DFT results

Crystal & System & Theory & Remark & Result \\
\hline
hydroxylated anatase-phase TiO₂ (001), terminal OH site density 4.7 per nm² & reaction O-Ti(OiPr)3* + O → O-Ti(OiPr)2(OCMe2)* + OH (hydrogen abstraction by a radical; following O-H* + Ti(OiPr)4 → O-Ti(OiPr)3* + iPrOH; the grafted Ti is bonded to one O and one OH of the surface), lateral cell area of 1.28 nm² & r2SCAN+rVV10 & not checked against measurements; its electronic state is in doubt & ΔE_rxn from the separated reactants to the separated products -1.64 eV \\
HfSiO₄ in non-crystalline form & reaction Hf-O + H2S → Hf-SH + H-O of one molecule with one Hf-O bond, r(Hf–O) = 2 Å, θ(Hf–O–Si) = 164°, one bond selected for low ETS, attacked Hf CN = 6 (O), leaving O CN = 1 (Si) + 1 (Hf) & rev-vdW-DF2 on r2SCAN+rVV10 geometries & the same calculation in r2SCAN+rVV10 missed its lab check on reaction energies; a learned potential made the glass; other bonds change too; the search is unsure in glasses with a metal; the attacked bond doesn't fully break & energy of reaction from the separated gas molecule and glass, negative when energetically favored -0.39 eV \\
LaAlO₃ in non-crystalline form & reaction La-O + HCl → La-Cl + H-O of one molecule with one La-O bond, one scissile bond of 2.5 Å picked for a low-energy TS, attacked La centre bearing 6 O, departing O bearing 1 Al and 3 La at 91°, 111° and 141° to the scissile bond & r2SCAN on r2SCAN+rVV10 geometries & the same calculation in r2SCAN+rVV10 missed its lab check on reaction energies; a learned potential made the glass; other bonds change too; the search is unsure in glasses with a metal; the molecule falls apart with no barrier & energy of reaction from the separated gas molecule and glass, negative when energetically favored -0.77 eV \\
amorphous silicon oxycarbide with 9% C and no H (modelled as Si42C10O64) & reaction Si-O + H2S → Si-SH + H-O of one molecule with one Si-O bond, lowest found in a search over such bonds & PBE0-D3(BJ) on r2SCAN+rVV10 geometries & the same calculation in r2SCAN+rVV10 missed its lab check on reaction energies; the glass is a bond-switching model & energy of reaction from the separated gas molecule and glass, negative when energetically favored -1.10 eV \\
reaction SiH2I2* → SiH2I* + I* on Si-terminated MnP-type RhSi(011) (axes b < a < c) precovered with 8.2 I per nm² & lateral cell area: 1.58 nm² & rev-vdW-DF2 & not checked against measurements; the layer rearranges into a higher form than its reference, and a lower one may exist; an adsorbed state may be short-lived & ΔEr (each adsorbed species calculated separately) 1.57 eV \\
a-HfO₂ surface, OH coverage 6.7 nm⁻² & reaction O-H* + TaCl5 → O-TaCl4* + HCl (first ligand exchange), lateral cell area of 1.19 nm² & r2SCAN+rVV10 & not checked against measurements; one patch of a glass that a learned potential made & ΔE_rxn from the separated reactants to the separated products -2.08 eV; energy of the separated products relative to the separated reactants, at the best site found -2.20 eV; reaction energy excluding product desorption (separated reactants to adsorbed products) -2.69 eV; ΔE_des of the gaseous product 0.61 eV \\
the reaction CH3CHCHC* → CH2CHCHC* + H* on Al/Cu-terminated η2-CuAl(001) (axes b < c < a) & - & r2SCAN+rVV10//rev-vdW-DF2 & not checked against measurements & ΔEr (each adsorbed species calculated separately) 0.14 eV \\
H₂* + O* → OH* + H* on an Si-terminated Mo₅Si₃(110) slab & - & r2SCAN+rVV10//rev-vdW-DF2 & not checked against measurements & ΔEr (each adsorbed species calculated separately) -0.42 eV \\
the reaction Hf(N(CH3)2)3Cp(NH)* → Hf(N(CH3)2)3(Cp)* + NH* on Hf/N-terminated HfN(100) & - & rev-vdW-DF2 & this method puts whole depositions too far uphill & ΔEr (each adsorbed species calculated separately) 2.07 eV \\
the reaction Ni(cyclo[CCHCHCHCH])(NO)* → Ni(NO)* + cyclo[CCHCHCHCH]* on Al-terminated Ni2Al3(10-11) & - & rev-vdW-DF2 & this method puts whole depositions too far uphill; a ligand is bound by another atom than usual & ΔEr (each adsorbed species calculated separately) -0.47 eV \\
Sc₂O₃ in non-crystalline form & reaction Sc-O + HF → Sc-F + H-O of one molecule with one Sc-O bond, one typical site: 2.04 Å bond, attacked Sc with 5 O neighbors, leaving O with 4 Sc neighbors, angles to the bond 88°, 89° and 134° & PBE0-D3(BJ) on r2SCAN+rVV10 geometries & the same calculation in r2SCAN+rVV10 missed its lab check on reaction energies; a learned potential made the glass; other bonds change too; the search is unsure in glasses with a metal; the molecule falls apart with no barrier; the attacked bond doesn't fully break & energy of reaction from the separated gas molecule and glass, negative when energetically favored -0.76 eV \\
reaction HI* + O* → OH* + I* on Al/Cu-terminated θ-CuAl2(101) & - & RPBE//rev-vdW-DF2 & not checked against measurements & ΔEr (each adsorbed species calculated separately) -1.26 eV \\